| crystal | system | functional | remark | reaction enthalpy at 298 K [eV] |
|---|---|---|---|---|
| reaction Ni(CH2CHCH2)Cp(g) + 88/5 O3(g) → Ni(s) + 8 CO2(g) + 17/5 H2(g) + 88/5 O2(g) + 8/5 H2O(g) | - | ωB97M(2) with measured sublimation enthalpies | the same calculation in ωB97M-V missed its lab check | -69.76 |
| the reaction Cu(acac)2(g) → Cu(s) + 15/8 CH3CCH(g) + 2 CH2CO(g) + 3/8 CO2(g) + 5/4 H2O(g) | acac: acetylacetonate | ωB97M(2) with measured sublimation enthalpies | the same calculation in ωB97M-V missed its lab check | 5.07 |
| the reaction Sc(N(CH3)2)3(g) + SiHCl3(g) → ScSi(s) + 14/5 CH3NCH2(g) + 1/5 HCN(g) + 1/2 H2(g) + 1/5 CH4(g) + 3 HCl(g) | - | ωB97M(2) with measured sublimation enthalpies and rev-vdW-DF2's formation energy of the solid | the same calculation in ωB97M-V missed its lab check | 4.45 |
| the reaction Co(iPr-dad)2(g) + 10 H2(g) → Co(s) + 4 HCN(g) + 12 CH4(g) | iPr-dad: 1,4-diisopropyl-1,4-diazabutadiene | ωB97M-V with measured sublimation enthalpies | this method missed its lab check | -3.96 |
| reaction Ni(CO)4(g) + Al(CH3)3(g) → NiAl(s) + 3/2 C2H6(g) + 4 CO(g) | - | CCSD(T) with measured sublimation enthalpies and rev-vdW-DF2's formation energy of the solid | - | -0.20 |
| the reaction Ti(N(CH3)2)3Cp(g) + 6 H2(g) → Ti(s) + 3 HCN(g) + 8 CH4(g) | - | CCSD(T) with measured sublimation enthalpies | - | -0.51 |
| the reaction Ru(Me-amd)2(CO)2(g) + 3/2 SiH4(g) → Ru(s) + 3/2 SiH3N(C(CH3)(NCH3))(CH3)(g) + 1/2 C2H6(g) + CH2NH(g) + 2 CO(g) | Me-amd: N,N'-dimethylacetamidinate | CCSD(T) with measured sublimation enthalpies | - | 0.61 |
| the reaction Ni(iPr-amd)2(g) + 4 AlH3(N(CH3)3)(g) → NiAl3(s) + AlH2(iPr-amd)(g) + 4 N(CH3)3(g) + 2 CH3CHCH2(g) + CH3CN(g) + 9/2 H2(g) + NH3(g) | iPr-amd: N,N'-diisopropylacetamidinate | ωB97M-V with measured sublimation enthalpies and rev-vdW-DF2's formation energy of the solid | this method missed its lab check | -1.27 |
| reaction Pt(CH3)3Cp(g) + 73/8 O2(g) → Pt(s) + 8 CO2(g) + 19/4 H2(g) + 9/4 H2O(g) | - | CCSD(T) with measured sublimation enthalpies | - | -40.38 |
| the reaction 2 Ni(acac)2(g) + 7 Al(CH3)3(g) → Ni2Al3(s) + 4 Al(acac)(CH3)2(g) + 13/4 C2H4(g) + 13/2 CH4(g) | acac: acetylacetonate | CCSD(T) with measured sublimation enthalpies and rev-vdW-DF2's formation energy of the solid | - | -12.80 |
| reaction Cu(hfac)(cod)(g) + 3 Al(C2H5)3(g) → CuAl2(s) + Al(C2H5)2(hfac)(g) + cod(g) + 7 C2H4(g) + 7/2 H2(g) | cod: 1,5-cyclooctadiene, hfac: hexafluoroacetylacetonate | ωB97M(2) with measured sublimation enthalpies and rev-vdW-DF2's formation energy of the solid | the same calculation in ωB97M-V missed its lab check | 3.70 |
| the reaction TiF4(g) + 6 SiH3Cl(g) → TiSi2(s) + SiF4(g) + 3 SiH2Cl2(g) + 6 H2(g) | - | CCSD(T) with measured sublimation enthalpies and rev-vdW-DF2's formation energy of the solid | - | -2.92 |
| reaction 2 WOCl4(g) + 3/2 Si2H6(g) → W(s) + WO2Cl2(g) + 3 SiCl2(g) + 9/2 H2(g) | - | ωB97M-V with measured sublimation enthalpies | this method missed its lab check | -0.27 |
| reaction Rh(CH2CHCH2)(CO)2(g) + 17/6 O3(g) → Rh(s) + 3 CO2(g) + 2 CO(g) + 5/2 H2O(g) | - | ωB97M-V with measured sublimation enthalpies | this method missed its lab check | -24.09 |
| reaction MoO2Br2(g) + 3/2 Si2Cl6(g) + 13/2 H2(g) → MoSi2(s) + SiBr2(g) + 9 HCl(g) + 2 H2O(g) | - | ωB97M(2) with measured sublimation enthalpies and rev-vdW-DF2's formation energy of the solid | the same calculation in ωB97M-V missed its lab check | 5.01 |
| reaction Mo(acac)3(g) + 5/4 CH3CH2OH(g) → Mo(s) + 7/2 CH3CCC(CH3)O(g) + 15/4 H2O(g) | acac: acetylacetonate | ωB97M(2) with measured sublimation enthalpies | the same calculation in ωB97M-V missed its lab check | 7.40 |
| reaction Ru(EtCp)2(g) + 5/6 [AlH(CH3)2]3(g) → RuAl(s) + 3/2 AlH2(CH3)(g) + 2 cyclo[C(CHCH3)CHCHCHCH](g) + 7/4 C2H4(g) + 5/2 H2(g) | - | ωB97M-V with measured sublimation enthalpies and rev-vdW-DF2's formation energy of the solid | this method missed its lab check | 5.42 |
| reaction Ti(N(CH3)2)4(g) + 1/3 Si3H8(g) → TiSi(s) + 4 CH3NCH2(g) + 10/3 H2(g) | - | ωB97M(2) with measured sublimation enthalpies and rev-vdW-DF2's formation energy of the solid | the same calculation in ωB97M-V missed its lab check | 3.93 |
| reaction 5 MoO2Cl2(g) + 31/2 SiH3N(CH3)2(g) → Mo5Si3(s) + 5/2 SiCl4(g) + 31/2 CH3NCH2(g) + 10 SiO(g) + 31 H2(g) | - | ωB97M-V with measured sublimation enthalpies and rev-vdW-DF2's formation energy of the solid | this method missed its lab check | 17.25 |
| reaction ScCp2Cl(g) + 4 Al(C2H5)3(g) → Al3Sc(s) + AlCl(g) + 2 CpH(g) + 12 C2H4(g) + 5 H2(g) | - | CCSD(T) with measured sublimation enthalpies and rev-vdW-DF2's formation energy of the solid | - | 12.31 |
| the reaction Ir(CH2CHCHCH2)Cp(g) + CH3OH(g) → Ir(s) + 9/2 C2H2(g) + CO(g) + 3 H2(g) | - | ωB97M-V with measured sublimation enthalpies | this method missed its lab check | 9.28 |
| reaction 5 Ti(CH3)Cl3(g) + 18 SiH3N(CH3)2(g) → Ti5Si3(s) + 18 CH3NCH2(g) + 15 SiH3Cl(g) + 11 H2(g) + 5 CH4(g) | - | CCSD(T) with measured sublimation enthalpies and rev-vdW-DF2's formation energy of the solid | - | 19.26 |
| reaction Co(iPr-amd)2(g) + 2/3 Si3H8(g) → CoSi2(s) + 2 HiPr-amd(g) + 5/3 H2(g) | HiPr-amd: N,N'-diisopropylacetamidine, iPr-amd: N,N'-diisopropylacetamidinate | ωB97M(2) with measured sublimation enthalpies and rev-vdW-DF2's formation energy of the solid | the same calculation in ωB97M-V missed its lab check | -2.96 |